formula & space group & theory & result \\
\hline
GaCu$_3$Sr & Imma & r2SCAN & resistivity times mean free path along worst axis 24.3 ×10⁻¹⁶ Ω m² \\
IrFeY$_2$O$_7$ & Imma & r2SCAN+U & resistivity times mean free path along worst axis 728 ×10⁻¹⁶ Ω m²; spin polarisation of current 100 % \\